First-principles data

- bare monoclinic-phase HfO₂ (001) substrate, Cl atom (bonded to B, and to 2 Hf of the surface; one of 2 alike) of intact adsorbed BCl3, coverage 0.95 per nm²: HSE06 ΔSCF on r2SCAN+rVV10 geometries (remark: its lab check passed, but had no case like this; the surface is metastable, as it has a lower form; at best metastable, as a reacted form is lower; a bond of the surface opens) Cl 2p3/2 binding energy (referenced to the vacuum level of the adsorbate-free surface, calibrated to one measured line) 205.23 eV